formula  case  theory  remark  EB(Co 2p3/2) (EF = 0, calibrated to one experimental line) [eV]
pristine Co(0001)  surface Co atom (bonded to 9 Co, and to Hf of the adsorbate; 0.1 Å below the adsorbate-free surface's top heavy atom) beside the adsorbed product of the step HfCl4 → HfCl3* + Cl*, coverage 1.19 per nm²  PBEsol ΔSCF on r2SCAN+rVV10 geometries  its lab check passed, but had no case like this; its calibration, in a metal, may not carry over; the product may have lower forms; about the mean of a spin-split line  778.41
clean CoSi2(111) surface with Si–Co–Si trilayer termination  surface Co atom (bonded to 4 Si, and to N of the adsorbate; 0.7 Å above the adsorbate-free surface's top heavy atom) beside reacted N2O (split into N2 (on Co) and O (on Si)), coverage 0.91 per nm²  RPBE ΔSCF on r2SCAN+rVV10 geometries  its lab check passed, but had no case like this; its calibration, in a metal, may not carry over; other products may be lower  778.26